Simulation summary

crystal; space group; case; functional; remark; result
m-HfO2; -; point defect Re_Hf, μ_tot(q = -4) = 1 μB, μ_tot(q = -5) = 0 μB; HSE06 hybrid DFT; an unsure charge correction; "ΔQ in the one-dimensional configuration coordinate diagram (-4/-5) 2.35 amu^½ Å; largest single-atom relaxation between charge states -4 and -5 0.13 Å"
alpha-quartz SiO2; P3221; interstitial O, net spin 1 μB at charge +1 and 0 μB at charge 0, in a metastable form at charge +1; r2SCAN meta-GGA; -; "ΔQ in the one-dimensional configuration coordinate diagram (+1/0) 2.92 amu^½ Å; largest single-atom relaxation between charge states +1 and 0 0.36 Å"
wurtzite GaN; P63mc; point defect Hg_Ga, μ_tot(q = 0) = 1 μB, μ_tot(q = -1) = 0 μB; HSE06 hybrid DFT; -; "ΔQ in the one-dimensional configuration coordinate diagram (0/-1) 1.76 amu^½ Å; largest single-atom relaxation between charge states 0 and -1 0.10 Å"
4H-SiC; -; point defect Be_C, quasi-cubic (k) C site, total magnetic moment 0 μB for q = +2 and 1 μB for q = +1, metastable configuration for q = +1; r2SCAN meta-GGA; "it has rearranged away from the named sites; one charge is never the lowest (negative U)"; "ΔQ in the one-dimensional configuration coordinate diagram (+2/+1) 1.63 amu^½ Å; largest single-atom relaxation between charge states +2 and +1 0.18 Å"